Calculated properties

cleavage of the Si–N bond of the silicon nitride cluster model Si(OH)₃-NHSi(OH)₃ by H₃PO₄ in aqueous solution, with 3 extra explicit water molecules and 1 M etchant, via an associative route / r²SCAN-D4/SMD//B3LYP-D4 (remark: this method missed its lab check) / ΔG of the first intermediate (adduct) vs. separated reactants at 25 °C: 4.5 kJ mol⁻¹ / Gibbs energy ΔG of the 2nd intermediate (addition complex) relative to the infinitely separated reactants at 25 °C: 6.1 kJ mol⁻¹ / Gibbs free energy change from the isolated reactants to the third transition state (coupled Si-N cleavage and H transfer) at 25 °C: 14.4 kJ mol⁻¹